With HSEsol, we obtain for a (110)-oriented Mg5ZnO6 surface (space group P-4m2, tetragonal) (4.0 Å thick film) a computed band-gap energy of 2.63 eV.
Calculations on a two-dimensional (2D) nanosheet of 2H-WTe2 (thickness of 2 layers) with PBE0@PBE yield a computed band-gap energy of 2.13 eV. In experiments on WTe2 (1T', 6-layer polytype), the band gap is 0.06 eV (quantum spin Hall monolayer on bilayer graphene/6H-SiC, ARPES).